First-principles data

Compound & Space group & System & Method & Remark & Result \\
\hline
H-terminated Si(111) (one H per surface Si atom) & - & etch step (*Si)GeH2F → *SiF + GeH2(g) (GeH2 leaving), simulation cell of 1.15 nm² & rev-vdW-DF2//r2SCAN+rVV10 & r2SCAN+rVV10 missed its lab check on desorption & reaction energy (to the separated products) 1.47 eV \\
Σ11 (110) twist grain boundary in fcc Cu & - & - & RPBE & not checked against measurements & work of separation 2.00 J/m² \\
water-induced Si–H bond rupture in Si(GeH$_{3}$)$_{2}$F–H, a cluster model for SiGe, in aqueous solution & - & associative reaction in pure water with 3 more waters included explicitly & r2SCAN-D4/SMD//B3LYP-D4 & this method missed its lab check & Gibbs energy of the reactant complex relative to the separated reactants (25 °C) 18.4 kJ/mol; Gibbs energy of the intermediate relative to the separated reactants (adduct, 25 °C) 59.2 kJ/mol; Gibbs energy of the second transition state relative to the separated reactants (Si-H breaks and H transfer, 25 °C) 56.1 kJ/mol; Gibbs energy of the product complex relative to the separated reactants (25 °C) -70.0 kJ/mol \\
In-on-Al substitutional defect near the amorphous Al$_{2}$O$_{3}$/amorphous InGaZn$_{4}$O$_{7}$ heterointerface & - & 5.3 Å from interface 1 in a-Al$_{2}$O$_{3}$, coordinated by 4 O & HSE06 & one site in one model & net spin moment (charge state 0) 0.00 μB; length of the In atom's shortest bond, to O (charge state 0) 2.013 Å; intrinsic atomic orbital (IAO) charge of the In atom (charge state 0) 1.32 e \\
dissociation of adsorbed MoO(NH$_{3}$)Cl into adsorbed MoO(NH$_{3}$) and Cl on Mo/N-terminated β-Mo$_{2}$N(001) & - & - & r2SCAN+rVV10//rev-vdW-DF2 & this method puts whole depositions too far uphill & reaction energy (each species adsorbed separately) 0.63 eV \\
a-Al$_{2}$O$_{3}$ with a surface OH coverage of 7.2 per nm² & - & reaction Hacac → acac* + H* (by O-H scission; Hacac = acetylacetone (enol)), A = 1.11 nm² per cell & HSE06-D3(BJ)//r2SCAN+rVV10 & r2SCAN+rVV10 missed its lab check on barriers; a lower path may exist; one patch of a glass that a learned potential made; the slab has a lower form & activation barrier (from the adsorbed state) 1.12 eV; transition-state energy (relative to the separated reactants) -0.27 eV \\
atomic H adsorbed on fluorinated bixbyite In2O3(111), with 10.1 F per nm² & - & coverage 0.56 per nm² & rev-vdW-DF2//r2SCAN+rVV10 & not checked against measurements; a self-trapped state could be lower; the gap nearly closes, so it's sensitive to the cell and method; one of several forms of this termination & adsorption energy (negative if bound) -3.49 eV; adsorption energy (against half a free H2 molecule) -1.06 eV \\
(Sc, Ta) co-doped rutile TiO$_{2}$ with 1 Sc and 1 Ta on Ti sites in 16 formula units & - & lowest arrangement found, stress-free, space group Fmm2, the ideal rutile cell's axes a ≤ b & r2SCAN+rVV10 & not checked against measurements; its symmetry isn't settled & lattice constant a 4.605 Å; lattice constant b 4.605 Å; lattice constant c 2.975 Å; volume per formula unit 31.55 Å³; largest deviation of a cell angle from 90° 0.1 degrees \\
gas-phase dissociation ZnEt(NH2) → Zn(NH2) + C2H5 & - & - & B2GP-PLYP-D3(BJ)//ωB97X-D3(BJ) & not checked against measurements & bond dissociation energy at 0 K 2.92 eV \\
Ta & Im$\bar{3}$m & substrate-free layer, 2.98 nm thick, parallel to the (100) plane, 18-monolayer film, J ∥ [001], 300 K & RPBE on rescaled r2SCAN geometries & not checked against measurements & ballistic conductance per width (Fermi level shifted by -0.2 eV) 61.6 G₀/nm; ballistic conductance per width (Fermi level shifted by -0.1 eV) 56.9 G₀/nm; ballistic conductance per width (Fermi level shifted by +0.1 eV) 47.0 G₀/nm; ballistic conductance per width (Fermi level shifted by +0.2 eV) 43.3 G₀/nm \\
cation–anion co-doped tetragonal HfO$_{2}$ (P42/nmc) with Sc on 12.5% of cation sites and F on 6.25% of anion sites & - & zero external stress, random alloy modelled by one Hf$_{28}$Sc$_{4}$O$_{60}$F$_{4}$ SQS & HSE06 & not checked against measurements; the tetragonal cell is distorted, and is tetragonal only on average & theoretical band gap (counting any defect levels) 6.15 eV \\
aqueous cleavage of the Si-As bond of SiH2(OH)-AsH2 (a cluster model of arsenic-doped silicon) by HF2⁻ & - & associative attack at 1 molar etchant, with 3 more water molecules included explicitly & PBE0-D3(BJ)/SMD//B3LYP-D4 & this method missed its lab check & Gibbs energy of the reactant complex relative to the separated reactants (25 °C) 19.4 kJ/mol; Gibbs energy of the first transition state relative to the separated reactants (Si-F forms, 25 °C) 47.3 kJ/mol; Gibbs energy of the intermediate relative to the separated reactants (adduct, 25 °C) 35.4 kJ/mol; Gibbs energy of the second transition state relative to the separated reactants (Si-As breaks and H transfer, 25 °C) 36.0 kJ/mol; Gibbs energy of the product complex relative to the separated reactants (25 °C) -55.5 kJ/mol \\
gaseous Ta2(OiPr)8(OMe)2 & - & from the crystal with space group P-1, 1 formula unit per primitive cell & rev-vdW-DF2 & - & dipole moment 0.00 D; lowest harmonic wavenumber 22 cm-1; mean Ta-O bond length 1.999 Å; mean bridged Ta-Ta distance 3.496 Å \\
Mg/Hf co-substituted wurtzite-type AlN with cation fractions x_Mg = 12.5% and x_Hf = 12.5% and the dopants fully segregated to every second cation plane normal to [0001] & - & variable-cell relaxation to zero stress, Al$_{36}$Mg$_{6}$Hf$_{6}$N$_{48}$ supercell & HSE06 & - & longitudinal sound speed along c at open circuit 8.50 km/s \\
TiBr⁺ + O + 2e⁻ channel in electron ionization of gaseous TiOBr & - & - & CCSD(T)//ωB97X-D3(BJ) & not checked against measurements; some of this molecule's thresholds have a large triples correction & thermochemical threshold energy at 0 K 14.25 eV \\
amorphous SiBCN with 8% H (modelled as Si28B24N54C8H10) & - & one H2O molecule, at one cell's bottleneck, centred 1.7 Å from the nearest atom of the undisturbed glass, closest contact O to B 1.63 Å & r2SCAN+rVV10 & the glass is a bond-switching model; for the intact gas, which may also react with the glass; the gas only turns or shifts at the saddle & length of the hop over the barrier 0.5 Å; largest net move of an atom of the glass in the hop over the barrier 1.4 Å; barrier of that single hop from its shallower side (at coarser settings) 0.21 eV; barrier of that single hop from its deeper side (at coarser settings) 0.26 eV \\
gaseous RuH(chd)(OH)(CO)2 & - & chd: 1,3-cyclohexadiene & ωB97X-V & a species has a lower, rearranged form & dipole moment 2.15 D \\
amorphous InGaZnO4 & - & O atom (neighbours Zn at 2.06 Å (which has 4 O), In at 2.11 Å (5 O), In at 2.15 Å (5 O), In at 2.24 Å (6 O); 2.32 Å from the defect) at an O vacancy (charge +2; the missing O was bonded to 2 In, 1 Ga and 1 Zn; nearest metals In at 2.3 Å, In at 2.3 Å, Zn at 2.5 Å, Ga at 2.9 Å and Ga at 3.2 Å) & LAK with a full core hole on r2SCAN geometries & such values missed their lab check; a learned potential made the glass & shift of the onset of the O K-edge absorption (relative to the same atom without the defect) -0.22 eV; shift of the centroid of the O K-edge absorption (relative to the same atom without the defect) -0.36 eV \\
NH$_{2}$/NH-terminated amorphous Si$_{3}$N$_{4}$ (4.3 NH$_{2}$/nm², 4.3 NH/nm²) & - & reaction N-H* + Hf(NMe2)4 → N-Hf(NMe2)3* + HNMe2 (Hf(NMe2)4 = tetrakis(dimethylamido)hafnium) at a full inhibitor layer of butyltrihydroxysilane (bound by Si(nBu)(OH)3 + NH2* → SiC4H11O3* + NH3; 3.4 per nm²), A = 1.16 nm² per cell & optB88-vdW//r2SCAN+rVV10 & not checked against measurements; from a constrained structure, not a true saddle; its edge-sharing tetrahedra may be unusually reactive; one patch of a glass that a learned potential made; the slab has a lower form & transition-state energy (relative to the separated reactants) 6.06 eV; activation barrier (from the adsorbed state) 7.15 eV; shift of the transition-state energy by the inhibitor (inhibited less uninhibited surface, each at its best site) 7.00 eV \\
methylated a-SiO$_{2}$ representing SiOCH, with surface densities of 2.8 nm⁻² for Si-CH$_{3}$ and 1.4 nm⁻² for OH & - & reaction O-[C3H9Si]* + SiH2(NEt2)2 → O-SiH2(NEt2)* + [C3H9Si]NEt2 (SiH2(NEt2)2 = bis(diethylamino)silane) at a full inhibitor layer of (dimethylamino)trimethylsilane (bound by SiMe3(NMe2) + H* → SiC3H9* + C2H7N; 0.7 per nm²), 1.45 nm² supercell, gas pressure 10 Pa & transition-state theory on r2SCAN+rVV10 & not checked against measurements; an unconfirmed saddle; one patch of a glass that a learned potential made; the slab may have a lower form; with estimated vibrations & log10 of the net rate per site in s⁻¹, ignoring competing reactions (150 °C) -17.4; log10 of the net rate per site in s⁻¹, ignoring competing reactions (250 °C) -14.7; log10 of the net rate per site in s⁻¹, ignoring competing reactions (350 °C) -12.9 \\
gas-phase dissociative ionization e⁻ + SiMe3(nBu) → SiMe3 + nBu⁺ (rearranged) + 2 e⁻ & - & - & B2GP-PLYP-D3(BJ)//ωB97X-D3(BJ) & not checked against measurements & thermochemical threshold energy at 0 K 10.78 eV \\
the gas-phase dissociative electron attachment e⁻ + AlCl2(NH3) → AlCl(NH3)⁻ (as loosely held pieces) + Cl & - & - & B2GP-PLYP-D3(BJ)//ωB97X-D3(BJ) & not checked against measurements & thermochemical threshold energy at 0 K 3.87 eV \\
amorphous Ga$_{2}$O$_{3}$ & - & O atom (bonded to 3 Ga at 1.84 to 1.94 Å) (the higher in coupling of 2 such), quenched, defect-free, sample ID 4 & HSE06 on r2SCAN geometries & such values missed their lab check; a learned potential made the glass & quadrupole coupling C_Q of ¹⁷O 5.90 MHz \\
(10$\bar{1}$0) 180° domain wall in wurtzite AlN & - & IDB* boundary on {10-10}, +2% equibiaxial strain ⊥ c & HSE06 on r2SCAN+rVV10 geometries & not checked against measurements; small changes of the gap are unreliable & theoretical band gap (of a single domain, on the supercell's k-mesh) 5.20 eV; theoretical band gap (with the walls, on the supercell's k-mesh) 5.09 eV; valence band edge relative to a single domain's 0.07 eV; conduction band edge relative to a single domain's -0.03 eV \\